Relaxed structures from a DFT study of gaseous WHEt5; name: pentaethylhydridotungsten

They can include metastable forms and fragments. An ion may have rearranged or come apart. Learned potentials proposed many of the starting structures.

The neutral form of WHEt5 (10 C, 26 H and 1 W atoms, singlet), relaxed in ωB97X-D3(BJ):
37
pbc="F F F"
W -0.214 -0.053 0.123
H -1.233 -1.385 -0.016
C 1.714 -0.962 -2.096
C 0.252 -1.156 -1.679
H 2.403 -1.204 -1.269
H 1.935 0.067 -2.416
H 1.979 -1.629 -2.934
H -0.432 -0.77 -2.456
H 0.048 -2.23 -1.595
C -0.533 1.799 -2.544
C 0.155 1.609 -1.194
H -1.615 1.591 -2.491
H -0.109 1.129 -3.307
H -0.42 2.83 -2.922
H 1.242 1.753 -1.303
H -0.167 2.418 -0.504
C 2.604 0.937 1.111
C 1.147 0.795 1.56
H 3.069 -0.048 0.947
H 3.214 1.459 1.868
H 2.702 1.503 0.172
H 0.689 1.803 1.668
H 1.112 0.342 2.561
C -3.252 -0.035 1.33
C -2.19 0.639 0.468
H -3.4 -1.083 1.027
H -4.226 0.477 1.261
H -2.964 -0.037 2.395
H -2.534 0.693 -0.587
H -2.052 1.694 0.78
C -0.267 -1.724 2.121
C 0.702 -1.833 0.967
H -0.989 -2.55 2.168
H -0.925 -0.801 2.018
H 0.208 -1.573 3.102
H 0.597 -2.766 0.404
H 1.751 -1.699 1.262

The cation of WHEt5 (10 C, 26 H and 1 W atoms, charge +1, doublet), relaxed in ωB97X-D3(BJ):
37
pbc="F F F"
W -0.115 -0.562 -0.036
H -0.054 2.011 -0.677
C 1.773 3.003 0.027
C 0.768 2.645 -1.063
H 2.282 2.114 0.436
H 1.289 3.528 0.866
H 2.555 3.669 -0.367
H 0.272 3.54 -1.468
H 1.237 2.118 -1.908
C -1.858 -2.724 1.284
C -0.513 -2.448 0.612
H -2.033 -3.807 1.384
H -1.885 -2.289 2.294
H -2.699 -2.307 0.708
H 0.345 -2.881 1.157
H -0.47 -2.888 -0.419
C -2.752 0.682 -0.444
C -1.69 -0.055 -1.271
H -3.655 0.871 -1.044
H -3.072 0.096 0.434
H -2.388 1.658 -0.085
H -1.309 0.574 -2.098
H -2.092 -0.976 -1.735
C 1.109 -0.16 2.671
C -0.055 0.327 1.803
H 0.892 -1.147 3.107
H 1.3 0.537 3.502
H 2.048 -0.238 2.098
H -1.033 0.297 2.313
H 0.097 1.38 1.472
C 1.411 -1.063 -2.483
C 1.7 -0.7 -1.016
H 0.989 -0.214 -3.042
H 2.335 -1.367 -2.997
H 0.708 -1.91 -2.578
H 2.321 0.207 -0.931
H 2.241 -1.522 -0.506

The anion of WHEt5 (10 C, 26 H and 1 W atoms, charge -1, doublet), relaxed in ωB97X-D3(BJ):
37
pbc="F F F"
W 0.14 0.338 0.081
H 0.767 1.51 1.233
C -0.48 2.052 -2.428
C -0.707 0.604 -1.961
H -0.763 2.785 -1.65
H 0.581 2.237 -2.663
H -1.061 2.312 -3.335
H -0.218 -0.084 -2.678
H -1.788 0.381 -2.014
C 3.24 0.558 0.169
C 2.056 0.991 -0.706
H 3.145 0.966 1.189
H 4.217 0.888 -0.236
H 3.288 -0.541 0.262
H 2.188 0.587 -1.73
H 2.053 2.093 -0.789
C -0.472 -0.237 3.244
C 0.107 -0.826 1.955
H -0.046 0.758 3.446
H -0.282 -0.875 4.132
H -1.567 -0.106 3.183
H -0.263 -1.86 1.821
H 1.207 -0.93 2.075
C -0.437 -2.712 -0.98
C 0.668 -1.691 -0.687
H -0.052 -3.669 -1.388
H -1.159 -2.317 -1.717
H -1.009 -2.966 -0.07
H 1.387 -2.147 0.023
H 1.234 -1.514 -1.622
C -2.446 -0.082 0.463
C -1.743 1.265 0.61
H -2.832 -0.484 1.413
H -3.256 -0.077 -0.284
H -1.753 -0.881 0.086
H -1.794 1.655 1.637
H -2.149 2.021 -0.082

The neutral form of WEt5 (10 C, 25 H and 1 W atoms, doublet), relaxed in ωB97X-D3(BJ):
36
pbc="F F F"
W 0.14 0.283 -0.139
C 2.599 -0.24 -0.904
C 2.04 -0.525 0.482
H 1.868 0.316 -1.553
H 3.48 0.419 -0.897
H 2.831 -1.15 -1.476
H 2.57 0.032 1.264
H 2.075 -1.593 0.729
C -0.521 -2.551 1.164
C -0.233 -1.816 -0.142
H -0.717 -3.625 1.007
H 0.336 -2.475 1.854
H -1.395 -2.131 1.685
H 0.562 -2.344 -0.7
H -1.132 -1.83 -0.797
C 0.792 1.774 2.608
C 0.894 1.854 1.087
H 1.218 2.663 3.104
H -0.253 1.682 2.941
H 1.337 0.896 2.991
H 1.932 2.098 0.792
H 0.259 2.684 0.704
C -2.96 -0.078 0.225
C -1.714 0.536 0.877
H -2.944 -1.178 0.262
H -3.052 0.207 -0.837
H -3.888 0.25 0.724
H -1.866 1.626 1.003
H -1.584 0.143 1.902
C -0.379 0.076 -3.198
C -0.26 1.096 -2.06
H -0.702 0.546 -4.142
H -1.11 -0.714 -2.96
H 0.584 -0.424 -3.393
H 0.436 1.91 -2.329
H -1.242 1.582 -1.879

The cation of WEt5 (10 C, 25 H and 1 W atoms, charge +1, singlet), relaxed in ωB97X-D3(BJ):
36
pbc="F F F"
W 0.173 0.342 -0.172
C 2.423 -0.647 -1.079
C 2.133 -0.228 0.357
H 1.522 -0.592 -1.75
H 3.16 0 -1.573
H 2.723 -1.701 -1.162
H 2.762 0.609 0.683
H 2.209 -1.039 1.092
C -0.422 -2.235 1.45
C -0.189 -1.715 0.035
H -0.462 -3.335 1.459
H 0.392 -1.936 2.13
H -1.364 -1.865 1.878
H 0.643 -2.254 -0.443
H -1.063 -1.881 -0.623
C 0.847 1.357 2.734
C 0.573 1.789 1.298
H 0.99 2.233 3.385
H 0.004 0.78 3.144
H 1.751 0.735 2.812
H 1.44 2.321 0.857
H -0.267 2.502 1.256
C -2.887 -0.299 -0.055
C -1.761 0.478 0.63
H -2.925 -1.345 0.282
H -2.797 -0.299 -1.153
H -3.859 0.161 0.184
H -1.878 1.551 0.363
H -1.823 0.43 1.727
C -0.476 0.402 -3.182
C -0.004 1.279 -2.017
H -0.661 1.012 -4.079
H -1.416 -0.122 -2.949
H 0.272 -0.359 -3.456
H 0.962 1.773 -2.241
H -0.726 2.097 -1.819

The anion of WEt5 (10 C, 25 H and 1 W atoms, charge -1, triplet), relaxed in ωB97X-D3(BJ):
36
pbc="F F F"
W 0.23 0.291 0.074
C 2.787 -0.444 -0.036
C 1.738 -0.928 0.97
H 2.353 0.239 -0.811
H 3.587 0.15 0.434
H 3.241 -1.263 -0.618
H 2.015 -0.676 2.006
H 1.576 -2.017 0.897
C -0.918 -2.65 -0.54
C -0.196 -1.513 -1.278
H -1.003 -3.582 -1.145
H -0.408 -2.923 0.401
H -1.951 -2.365 -0.267
H 0.815 -1.904 -1.534
H -0.524 1.983 -1.726
C 0.799 1.799 2.936
C 0.931 1.982 1.417
H 1.11 2.68 3.536
H -0.245 1.576 3.225
H 1.406 0.947 3.295
H 1.99 2.23 1.181
H 0.361 2.891 1.122
C -2.954 0.4 0.022
C -1.724 0.429 0.936
H -2.979 -0.506 -0.601
H -2.951 1.262 -0.669
H -3.908 0.443 0.584
H -1.79 1.298 1.617
H -1.72 -0.47 1.595
C -0.899 -1.248 -2.616
C 0.525 1.645 -1.576
H -0.339 -0.529 -3.239
H -1.907 -0.818 -2.474
H -1.035 -2.17 -3.226
H 0.861 1.217 -2.537
H 1.128 2.545 -1.354

The neutral form of WHEt4 (8 C, 21 H and 1 W atoms, doublet), relaxed in ωB97X-D3(BJ):
30
pbc="F F F"
W 0.031 0.146 -0.021
H 1.232 1.252 0.391
C -0.225 1.732 2.749
C -0.811 1.568 1.345
H -0.792 2.457 3.359
H 0.819 2.084 2.704
H -0.223 0.78 3.305
H -0.896 2.558 0.861
H -1.855 1.191 1.423
C 1.082 -1.542 -1.714
C 1.697 -0.215 -1.288
H 1.011 -1.681 -2.802
H 1.586 -2.411 -1.268
H 0.009 -1.637 -1.381
H 1.756 0.519 -2.109
H 2.698 -0.324 -0.849
C 1.093 -1.3 1.838
C -0.305 -1.496 1.257
H 1.804 -2.069 1.505
H 1.111 -1.241 2.936
H 1.553 -0.315 1.524
H -0.456 -2.49 0.811
H -1.103 -1.302 1.992
C -1.502 0.161 -2.851
C -1.356 0.82 -1.475
H -1.857 -0.88 -2.771
H -2.223 0.698 -3.491
H -0.544 0.138 -3.394
H -0.985 1.862 -1.593
H -2.347 0.936 -0.995

The cation of WHEt4 (8 C, 21 H and 1 W atoms, charge +1, singlet), relaxed in ωB97X-D3(BJ):
30
pbc="F F F"
W -0.12 0.459 -0.095
H 1.111 1.526 0.21
C 0.243 2.075 2.696
C -0.601 1.612 1.524
H -0.329 2.745 3.355
H 1.138 2.613 2.351
H 0.573 1.218 3.303
H -0.894 2.469 0.858
H -1.565 1.151 1.834
C 1.487 -1.541 -1.712
C 1.589 -0.167 -1.049
H 2.198 -1.615 -2.55
H 1.738 -2.333 -0.991
H 0.489 -1.758 -2.124
H 1.402 0.647 -1.812
H 2.584 0.038 -0.633
C 0.653 -1.75 1.934
C -0.37 -1.326 0.885
H 1.657 -1.847 1.496
H 0.382 -2.722 2.373
H 0.709 -1.021 2.756
H -0.439 -2.039 0.038
H -1.399 -1.245 1.293
C -1.707 -0.093 -2.65
C -1.525 0.945 -1.536
H -1.927 -1.096 -2.251
H -2.553 0.184 -3.297
H -0.815 -0.163 -3.291
H -1.242 1.937 -1.941
H -2.469 1.097 -0.974

The anion of WHEt4 (8 C, 21 H and 1 W atoms, charge -1, triplet), relaxed in ωB97X-D3(BJ):
30
pbc="F F F"
W 0.768 -0.022 0.42
H 2.182 -0.069 1.626
C -0.501 -0.162 -2.575
C -0.916 -0.206 -1.096
H -1.337 -0.316 -3.291
H -0.04 0.808 -2.837
H 0.256 -0.933 -2.807
H -1.449 -1.165 -0.913
H -1.687 0.576 -0.93
C 0.577 -2.639 0.781
C 1.441 -1.931 -0.267
H 1.154 -3.293 1.455
H -0.247 -3.218 0.334
H 0.073 -1.916 1.476
H 1.15 -2.213 -1.292
H 2.515 -2.13 -0.122
C -2.039 -0.137 2.031
C -0.585 0.342 2.06
H -2.093 -1.24 2.077
H -2.546 0.163 1.101
H -2.638 0.248 2.881
H -0.127 0.114 3.039
H -0.554 1.455 1.975
C 0.446 2.895 -0.78
C 1.472 1.797 -0.471
H 0.005 3.291 0.152
H 0.883 3.759 -1.319
H -0.39 2.512 -1.386
H 1.906 1.406 -1.419
H 2.32 2.221 0.097
